Simulation summary

Calculations on monoclinic Br$_{6}$F$_{3}$LuY$_{2}$ in C2/m, no. 12 with M06-SX (remark: doubtful: it includes the strain energy of another functional's geometry) yield a mixing energy relative to YFBr$_{2}$ and LuFBr$_{2}$ in the Immm structure of 0.002 meV atom⁻¹. With HSE06 hybrid DFT, we obtain for tetragonal GaNiPt$_{2}$ in P4/mmm, no. 123 (+6.75% shear strain between [001] and [100]) a stress in shear of 6.330 GPa. Calculations on tetragonal PtTa in P4/nmm, no. 129 (-3% biaxial strain in the (100) plane) with r2SCAN meta-GGA yield a volume of 16.4 A^3/atom. With r2SCAN meta-GGA, we obtain for Pb3CdS4 in Pmmm a volume of 25.1 A^3/atom. Calculations on TaW3Se7Te in P3m1 with r2SCAN+D3(BJ) yield a softest optical mode frequency at q = 0 (negative if unstable) of 14.75 1/cm. With r2SCAN+D3(BJ), we obtain for chalcopyrite GaLiTe$_{2}$ a hole effective mass (harmonic mean over directions) of 0.374 m₀. With HISS, we obtain for MgHg6Te7 in R3m an average electron effective mass of 0.04 m₀. Calculations on hexagonal GeIrTa in P-62m, no. 189 with PET-OMat-S (machine-learned potential) yield an E$_{f}$ of -0.38 eV atom⁻¹.